Calculated properties

We ran HSE06 + SOC on hole-type charge carriers in platinum(II) sulfide (PtS) (space group P42/m) and found that its Seebeck coefficient at 900 K (doping 1e+18 per cm³) is 733 μV/K, its Seebeck coefficient at 900 K (doping 1e+19 per cm³) is 608 μV/K, its Seebeck coefficient at 900 K (doping 1e+20 per cm³) is 411 μV/K and its Seebeck coefficient at 900 K (doping 1e+21 per cm³) is 212 μV/K.
When electron carriers in ordered ZnTe0.5Se0.5 (space group Cm) is calculated with r²SCAN + SOC, the Seebeck coefficient at 900 K (doping 1e+18 per cm³) is -378 μV/K, the Seebeck coefficient at 900 K (doping 1e+19 per cm³) is -194 μV/K and the Seebeck coefficient at 900 K (doping 1e+20 per cm³) is -89 μV/K.
When electron carriers in olivine-type lithium magnesium phosphate is calculated with r²SCAN + SOC, the Seebeck coefficient at 900 K (doping 1e+18 per cm³) is -552 μV/K, the Seebeck coefficient at 900 K (doping 1e+19 per cm³) is -355 μV/K and the Seebeck coefficient at 900 K (doping 1e+20 per cm³) is -170 μV/K.
When electron carriers in ordered Hg0.25Zn0.75S (space group Pmn21) is calculated with HSE06 + SOC, the Seebeck coefficient at 900 K (doping 1e+18 per cm³) is -428 μV/K, the Seebeck coefficient at 900 K (doping 1e+19 per cm³) is -236 μV/K and the Seebeck coefficient at 900 K (doping 1e+20 per cm³) is -86 μV/K.
We ran r²SCAN + SOC on electron carriers in Sr2CaS3 (space group P-3m1) and found that its Seebeck coefficient at 900 K (doping 1e+18 per cm³) is -642 μV/K, its Seebeck coefficient at 900 K (doping 1e+19 per cm³) is -444 μV/K, its Seebeck coefficient at 900 K (doping 1e+20 per cm³) is -250 μV/K and its Seebeck coefficient at 900 K (doping 1e+21 per cm³) is -89 μV/K.
We ran r²SCAN + SOC on electron carriers in indium sulfide (In2S3) (space group I41/amd) and found that its Seebeck coefficient at 900 K (doping 1e+18 per cm³) is -431 μV/K, its Seebeck coefficient at 900 K (doping 1e+19 per cm³) is -240 μV/K and its Seebeck coefficient at 900 K (doping 1e+20 per cm³) is -92 μV/K.
When electron carriers in sodium bifluoride (NaHF2) (space group R-3m) is calculated with HSE06 + SOC, the Seebeck coefficient at 900 K (doping 1e+18 per cm³) is -575 μV/K, the Seebeck coefficient at 900 K (doping 1e+19 per cm³) is -378 μV/K and the Seebeck coefficient at 900 K (doping 1e+20 per cm³) is -190 μV/K.
When hole-type charge carriers in TaO(AsO4) (space group P4/n) is calculated with HSE06 + SOC, the Seebeck coefficient at 900 K (doping 1e+18 per cm³) is 888 μV/K, the Seebeck coefficient at 900 K (doping 1e+19 per cm³) is 690 μV/K, the Seebeck coefficient at 900 K (doping 1e+20 per cm³) is 491 μV/K and the Seebeck coefficient at 900 K (doping 1e+21 per cm³) is 293 μV/K.
When hole-type charge carriers in KInP2S7 (space group C2) is calculated with r²SCAN + SOC, the Seebeck coefficient at 900 K (doping 1e+18 per cm³) is 752 μV/K, the Seebeck coefficient at 900 K (doping 1e+19 per cm³) is 554 μV/K, the Seebeck coefficient at 900 K (doping 1e+20 per cm³) is 355 μV/K and the Seebeck coefficient at 900 K (doping 1e+21 per cm³) is 159 μV/K.
When hole-type charge carriers in ordered Sc0.25Al0.75N (space group Cm) is calculated with r²SCAN + SOC, the Seebeck coefficient at 900 K (doping 1e+18 per cm³) is 868 μV/K, the Seebeck coefficient at 900 K (doping 1e+19 per cm³) is 670 μV/K, the Seebeck coefficient at 900 K (doping 1e+20 per cm³) is 472 μV/K and the Seebeck coefficient at 900 K (doping 1e+21 per cm³) is 274 μV/K.
We ran HSE06 + SOC on holes in Mg2TiO4 (space group P4122) and found that its Seebeck coefficient at 900 K (doping 1e+18 per cm³) is 868 μV/K, its Seebeck coefficient at 900 K (doping 1e+19 per cm³) is 670 μV/K, its Seebeck coefficient at 900 K (doping 1e+20 per cm³) is 472 μV/K and its Seebeck coefficient at 900 K (doping 1e+21 per cm³) is 274 μV/K.
We ran r²SCAN + SOC on electron carriers in Li5NbO5 (space group C2/m) and found that its Seebeck coefficient at 900 K (doping 1e+18 per cm³) is -789 μV/K, its Seebeck coefficient at 900 K (doping 1e+19 per cm³) is -591 μV/K, its Seebeck coefficient at 900 K (doping 1e+20 per cm³) is -393 μV/K and its Seebeck coefficient at 900 K (doping 1e+21 per cm³) is -204 μV/K.
We ran r²SCAN + SOC on electron carriers in cesium tetrafluoroberyllate (Cs2BeF4) (space group Pnma) and found that its Seebeck coefficient at 900 K (doping 1e+18 per cm³) is -537 μV/K, its Seebeck coefficient at 900 K (doping 1e+19 per cm³) is -340 μV/K and its Seebeck coefficient at 900 K (doping 1e+20 per cm³) is -158 μV/K.
We ran r²SCAN + SOC on hole-type charge carriers in cadmium cyanamide (CdCN2) (space group R-3m) and found that its Seebeck coefficient at 900 K (doping 1e+18 per cm³) is 816 μV/K, its Seebeck coefficient at 900 K (doping 1e+19 per cm³) is 617 μV/K, its Seebeck coefficient at 900 K (doping 1e+20 per cm³) is 419 μV/K and its Seebeck coefficient at 900 K (doping 1e+21 per cm³) is 221 μV/K.
We ran r²SCAN + SOC on hole-type charge carriers in calcium hydride bromide (CaHBr) (space group P4/nmm) and found that its Seebeck coefficient at 900 K (doping 1e+18 per cm³) is 769 μV/K, its Seebeck coefficient at 900 K (doping 1e+19 per cm³) is 571 μV/K, its Seebeck coefficient at 900 K (doping 1e+20 per cm³) is 378 μV/K and its Seebeck coefficient at 900 K (doping 1e+21 per cm³) is 212 μV/K.
When hole-type charge carriers in YMgScS4 (space group Imma) is calculated with r²SCAN + SOC, the Seebeck coefficient at 900 K (doping 1e+18 per cm³) is 755 μV/K, the Seebeck coefficient at 900 K (doping 1e+19 per cm³) is 557 μV/K, the Seebeck coefficient at 900 K (doping 1e+20 per cm³) is 361 μV/K and the Seebeck coefficient at 900 K (doping 1e+21 per cm³) is 177 μV/K.
When hole-type charge carriers in ordered Hf0.5Ti0.5O2 (space group P2/c) is calculated with HSE06 + SOC, the Seebeck coefficient at 900 K (doping 1e+18 per cm³) is 861 μV/K, the Seebeck coefficient at 900 K (doping 1e+19 per cm³) is 663 μV/K, the Seebeck coefficient at 900 K (doping 1e+20 per cm³) is 466 μV/K and the Seebeck coefficient at 900 K (doping 1e+21 per cm³) is 275 μV/K.
When electron carriers in Ca3AlAs3 (space group Pnma) is calculated with HSE06 + SOC, the Seebeck coefficient at 900 K (doping 1e+18 per cm³) is -550 μV/K, the Seebeck coefficient at 900 K (doping 1e+19 per cm³) is -353 μV/K and the Seebeck coefficient at 900 K (doping 1e+20 per cm³) is -167 μV/K.
We ran HSE06 + SOC on electron carriers in Na2ZrSe3 (space group C2/m) and found that its Seebeck coefficient at 900 K (doping 1e+18 per cm³) is -729 μV/K, its Seebeck coefficient at 900 K (doping 1e+19 per cm³) is -531 μV/K, its Seebeck coefficient at 900 K (doping 1e+20 per cm³) is -336 μV/K and its Seebeck coefficient at 900 K (doping 1e+21 per cm³) is -157 μV/K.
We ran r²SCAN + SOC on hole-type charge carriers in ordered ZnSiSb0.5As1.5 (space group C2) (remark: The undoped crystal's own electrons and holes change the coefficient by 10 μV/K or more up to 10¹⁸ per cm³ at 900 K, and the second set's often at heavier doping and lower temperature too. Those values hang on the gap, and on giving electrons and holes the same relaxation time. r2SCAN usually makes a gap too narrow. HSE06 gives these bands a gap of 1.29 eV) and found that its Seebeck coefficient at 900 K (doping 1e+18 per cm³) is 603 μV/K, its Seebeck coefficient at 900 K (doping 1e+19 per cm³) is 427 μV/K, its Seebeck coefficient at 900 K (doping 1e+20 per cm³) is 246 μV/K and its Seebeck coefficient at 900 K (doping 1e+21 per cm³) is 114 μV/K.
We ran HSE on electron carriers in tetragonal LiErO2 and found that its Seebeck coefficient at 900 K (doping 1e+18 per cm³) is -539 μV/K, its Seebeck coefficient at 900 K (doping 1e+19 per cm³) is -342 μV/K and its Seebeck coefficient at 900 K (doping 1e+20 per cm³) is -160 μV/K.
We ran HSE06 + SOC on holes in RhAsO4 (space group I41md) and found that its Seebeck coefficient at 900 K (doping 1e+18 per cm³) is 828 μV/K, its Seebeck coefficient at 900 K (doping 1e+19 per cm³) is 641 μV/K, its Seebeck coefficient at 900 K (doping 1e+20 per cm³) is 443 μV/K and its Seebeck coefficient at 900 K (doping 1e+21 per cm³) is 248 μV/K.
When hole-type charge carriers in Sr5Ge3 (space group I4/mcm) is calculated with r²SCAN + SOC (remark: The undoped crystal's own electrons and holes change the coefficient by 10 μV/K or more up to 10²¹ per cm³ at 300 K, up to 10²¹ at 600 K and up to 10²¹ at 900 K, and the second set's often at heavier doping and lower temperature too. Those values, of which some even have their sign reversed, hang on the overlap, and on giving electrons and holes the same relaxation time. r2SCAN can close a real gap. HSE06 gives these bands no gap), the Seebeck coefficient at 900 K (doping 1e+18 per cm³) is -10 μV/K, the Seebeck coefficient at 900 K (doping 1e+19 per cm³) is -9 μV/K, the Seebeck coefficient at 900 K (doping 1e+20 per cm³) is -6 μV/K and the Seebeck coefficient at 900 K (doping 1e+21 per cm³) is 14 μV/K.
We ran r²SCAN + SOC on electron carriers in calcium pyrotantalate (Ca2Ta2O7) (space group Cmc21) and found that its Seebeck coefficient at 900 K (doping 1e+18 per cm³) is -614 μV/K, its Seebeck coefficient at 900 K (doping 1e+19 per cm³) is -417 μV/K, its Seebeck coefficient at 900 K (doping 1e+20 per cm³) is -223 μV/K and its Seebeck coefficient at 900 K (doping 1e+21 per cm³) is -80 μV/K.
When electron carriers in Ag4P2S7 (space group C2/c) is calculated with HSE06 + SOC, the Seebeck coefficient at 900 K (doping 1e+18 per cm³) is -657 μV/K, the Seebeck coefficient at 900 K (doping 1e+19 per cm³) is -460 μV/K, the Seebeck coefficient at 900 K (doping 1e+20 per cm³) is -266 μV/K and the Seebeck coefficient at 900 K (doping 1e+21 per cm³) is -99 μV/K.
We ran r²SCAN + SOC on electron carriers in antimony pentoxide (Sb2O5) (space group C2/c) and found that its Seebeck coefficient at 900 K (doping 1e+18 per cm³) is -465 μV/K, its Seebeck coefficient at 900 K (doping 1e+19 per cm³) is -272 μV/K and its Seebeck coefficient at 900 K (doping 1e+20 per cm³) is -108 μV/K.
When holes in β-Li2TiO3 (space group C2/c) is calculated with r²SCAN + SOC, the Seebeck coefficient at 900 K (doping 1e+18 per cm³) is 846 μV/K, the Seebeck coefficient at 900 K (doping 1e+19 per cm³) is 648 μV/K, the Seebeck coefficient at 900 K (doping 1e+20 per cm³) is 450 μV/K and the Seebeck coefficient at 900 K (doping 1e+21 per cm³) is 256 μV/K.
When holes in LiH2PO2 (space group C2/m) is calculated with r²SCAN + SOC (remark: The holes are so heavy that they may hop rather than move in bands, which the calculation assumes), the Seebeck coefficient at 900 K (doping 1e+18 per cm³) is 830 μV/K, the Seebeck coefficient at 900 K (doping 1e+19 per cm³) is 631 μV/K, the Seebeck coefficient at 900 K (doping 1e+20 per cm³) is 433 μV/K and the Seebeck coefficient at 900 K (doping 1e+21 per cm³) is 235 μV/K.
We ran r²SCAN + SOC on electron carriers in zirconium germanate (ZrGeO4) (space group I41/amd) and found that its Seebeck coefficient at 900 K (doping 1e+18 per cm³) is -693 μV/K, its Seebeck coefficient at 900 K (doping 1e+19 per cm³) is -496 μV/K, its Seebeck coefficient at 900 K (doping 1e+20 per cm³) is -311 μV/K and its Seebeck coefficient at 900 K (doping 1e+21 per cm³) is -180 μV/K.
We ran HSE06 + SOC on hole-type charge carriers in alpha-aluminum arsenate (remark: The holes are so heavy that they may hop rather than move in bands, which the calculation assumes) and found that its Seebeck coefficient at 900 K (doping 1e+18 per cm³) is 892 μV/K, its Seebeck coefficient at 900 K (doping 1e+19 per cm³) is 694 μV/K, its Seebeck coefficient at 900 K (doping 1e+20 per cm³) is 495 μV/K and its Seebeck coefficient at 900 K (doping 1e+21 per cm³) is 298 μV/K.
We ran HSE06 + SOC on hole-type charge carriers in SiNF (space group Pmn21) and found that its Seebeck coefficient at 900 K (doping 1e+18 per cm³) is 751 μV/K, its Seebeck coefficient at 900 K (doping 1e+19 per cm³) is 553 μV/K, its Seebeck coefficient at 900 K (doping 1e+20 per cm³) is 356 μV/K and its Seebeck coefficient at 900 K (doping 1e+21 per cm³) is 173 μV/K.
When hole-type charge carriers in Nb3TeI7 (space group P3m1) is calculated with r²SCAN + SOC (remark: The undoped crystal's own electrons and holes change the coefficient by 10 μV/K or more up to 10¹⁹ per cm³ at 600 K and up to 10²⁰ at 900 K, and the second set's often at heavier doping and lower temperature too. Those values, of which some even have their sign reversed, hang on the gap, and on giving electrons and holes the same relaxation time. r2SCAN usually makes a gap too narrow. HSE06 gives these bands a gap of 1.08 eV), the Seebeck coefficient at 900 K (doping 1e+18 per cm³) is -229 μV/K, the Seebeck coefficient at 900 K (doping 1e+19 per cm³) is -149 μV/K, the Seebeck coefficient at 900 K (doping 1e+20 per cm³) is 292 μV/K and the Seebeck coefficient at 900 K (doping 1e+21 per cm³) is 185 μV/K.